Within DFT-HSE06, As1 Ba2 Bi2 Ca2 P1 Zn2 in No. 8 (under an applied pressure of 3 GPa) is found to have a longest distance from Bi to its first shell of neighbours of 2.740 Å and a change in volume of -6.161 %.
Within PBEsol+DMFT, C2 Ga1 Mo4 P1 in No. 187 is found to have a largest lasting moment of a d shell in the paramagnet of 0.114 μB, a largest instantaneous moment of a d shell of 1.754 μB and a mass enhancement of the quasiparticles of 1.111.
Experimentally, Fe (α, bcc, Im-3m) has a saturation moment per atom of 2.216 μB. bcc Fe in No. 229 (++− spin pattern) was studied in DFT-PBEsol, where its net magnetic moment equals 0.72 μB per atom.
Within DFT-PBEsol, Li1 O2 Y1 in No. 194 is found to have a mean electronic relative permittivity of 3.474, a long-wavelength refractive index (mean over directions) of 1.864 and a birefringence (extraordinary less ordinary index) of -0.236.
Within DFT-HSE06, C4 Nb1 Si1 Zr2 in No. 156 (remark: doubtful: it includes the strain energy of another functional's geometry) is found to have a formation energy of -0.08 eV per atom.
Within MEAM (force field), Pd2 V1 in No. 71 ((010) biaxial strain, ε∥ = +2%, ε⊥ = 0) is found to have an energy relative to the unstrained cell of 15.37 meV/atom and a mean in-plane stress, positive in tension of 8.068 GPa.
O6 Sr2 V1 Y1 in No. 14 (under an applied pressure of 8 GPa) was studied in DFT (LDA), where its calculated band gap equals 1.73 eV.
Ba3FeSn2O9 in P-3m1 (+1.6% uniaxial strain along [11-20]) was studied in DFT-HSE06, where its calculated band gap equals 0.00 eV.
Within mBJ, K2MnGeF6 in R-3 is found to have a largest spin moment on one atom of 4.624 μB.
AuNi2InSb in P3m1 was studied in DFT-r2SCAN, where its calculated band gap equals 0.00 eV.
Al1 K2 O6 Ta1 in No. 225 (under uniaxial strain of -1.5% in the [001] direction) was studied in DFT-r2SCAN, where its density of states within about 0.2 eV of the Fermi level equals 0.583 states/eV per atom, its energy relative to the unstrained cell equals 2.275 meV/atom and its uniaxial stress, positive in tension equals -4.216 GPa.
Within DFT-r2SCAN, Mg3 Ni4 V1 in No. 166 is found to have a lattice constant a of 4.210 Å, a lattice constant c of 20.56 Å, a density of 5.661 g/cm³, a mean distance to the nearest neighbour of 2.471 Å, a shortest distance from Ni to its first shell of neighbours of 2.399 Å and a longest distance from Ni to its first shell of neighbours of 2.952 Å.
Within DFT-HSE06, Ag1 In1 Se2 in No. 160 (Pm-ordered, unlike-pair fraction 50%) is found to have a density of states within about 0.4 eV of the Fermi level of 0.083 states/eV per atom.
Pt3 Te4 in No. 166 (using the Pb3Te4 cell parameters) was studied in rev-vdW-DF2, where its density of states within about 0.2 eV of the Fermi level equals 0.733 states/eV per atom.
Within DFT-r2SCAN, Ti2NbN3 in Immm (-1% biaxial strain in the (010) plane) is found to have a longest distance from N to its first shell of neighbours of 2.182 Å and a strain normal to the (010) plane of 0.394 %.
Within MN12-SX, Pb6S2SeTe3 in C2/m (+1.5% biaxial strain in the (001) plane, other dimensions held) is found to have a calculated smallest direct gap of 1.404 eV and a median energy of the optical transitions of 3.075 eV.
CO2-III in No. 64 (under an applied pressure of 6 GPa) was studied in r2SCAN+D3(BJ), where its lowest optical phonon at the zone centre (negative if imaginary) equals 106.0 cm⁻¹.
RbPrTe2 in R-3m was studied in DFT-PBEsol, where its volume equals 38.1 Å³ per atom.
Within DFT-PBEsol, Cu7 Mg1 S5 Se3 in No. 156 is found to have a volume of 18.5 Å³ per atom.
Ba1 Mn4 P4 Y1 in No. 123 was studied in DFT-r2SCAN (remark: doubtful), where its volume equals 16.7 Å³ per atom.
Within DFT-HSE06, Ge3 Pd4 Sr2 Zn1 in No. 115 (remark: without LO-TO splitting) is found to have a highest zone-center phonon frequency of 194 cm⁻¹.
Within DFT-HSE06, La5 Sb8 Y3 in No. 166 is found to have a volume of 32.8 Å³ per atom.
Within MACE-MPA-0 (machine-learned potential), Pb5 S1 Se2 Te2 in No. 166 (R-3m-ordered, unlike-pair fraction 43%) is found to have a shear modulus (Hill average) of 21.49 GPa, a Young's modulus (Hill average) of 55.08 GPa, an elastic constant C11 of 68.90 GPa, an elastic constant C12 of 24.45 GPa, an elastic constant C13 of 32.79 GPa and an elastic constant C33 of 60.48 GPa.
In the lab, Pb3As2O8 (P21/c) shows a refractive index of 2.14 (at 589 nm). Pb3As2O8 in C2/m was studied in HSE06+BSE, where its binding energy of the lowest direct exciton equals 0.489 eV and its refractive index at 589 nm with excitons equals 2.323.
C1 Si2 Sn1 in No. 25 (under an applied pressure of 4.5 GPa) was studied in DFT-PBEsol, where its calculated band gap equals 0.00 eV.
Within LDA (VWN), In2 Mg1 S4 in No. 166 is found to have a calculated band gap of 0.84 eV.
Within DFT-r2SCAN, Ca3 Ge1 O5 in No. 215 ((001) biaxial strain, ε∥ = -1.5%, ε⊥ = 0) (remark: doubtful) is found to have a hole mass (harmonic mean over directions) of 2.004 m_e.
Cr1 Cu1 O4 in No. 63 was studied in DFT-HSE06, where its net magnetic moment equals 0.17 μB per atom.
Ir1 Ni1 Sr2 in No. 160 was studied in DFT-PBEsol, where its volume equals 29.6 Å³ per atom.
Measurements on unstrained C (diamond, Fd-3m) find a band gap of 5.5 eV (bulk). C in No. 166 ([1-100], [11-20] shear strain component = +3.6%) was studied in DFT (LDA), where its calculated band gap equals 0.00 eV.
Within MACE-MPA-0 (machine-learned potential), Al6N2P3As in P3m1 is found to have a bulk modulus of 101 GPa.
Cr1 Ir6 Mo1 in No. 123 was studied in DFT-PBEsol, where its density of states within about 0.2 eV of the Fermi level equals 0.649 states/eV per atom, its spin polarisation near the Fermi level equals 41.85 % and its largest spin moment on one atom equals 1.960 μB.